At the HSE06 on r²SCAN+rVV10 geometries level, an α-In2Se3-type monolayer of Ga2Se3 (relaxed from a polar start, fourfold metal below and sixfold above) (remark: not checked against measurements) shows a vertical electric polarisation P_2D (upwards taken as positive) of -11.77 pC/m and an electrostatic potential jump across the slab, top minus bottom vacuum of -1.329 V.